Simulation summary

Within HSE06@PBE, orthorhombic Cd2ZnS2Se(010) (space group Imm2) (18.2 Å slab) is found to have an electron affinity of 4.13 eV. Zr2VW3Si3 (space group Amm2) was studied in PET-OMat-S (machine-learned potential), where its modulus of rigidity (Hill average) equals 97.44 GPa, its Hill-averaged Young's modulus equals 250.6 GPa, its highest Γ-point phonon frequency of the simulation cell equals 452.7 1/cm, its ZrWSi–VWSi mixing energy (P-62m endmembers as reference) equals 34.42 meV per atom, its Poisson's ratio (Hill) equals 0.286 and its v_L (polycrystal) equals 5.707 km/s. Within SevenNet-0 (machine-learned potential), tetragonal SrNi2As2 (space group I4/mmm) is found to have an enthalpy of formation of -0.68 eV atom⁻¹. Within r2SCAN meta-GGA, B2 CoTi is found to have a magnetic moment of 0.44 μ_B/atom.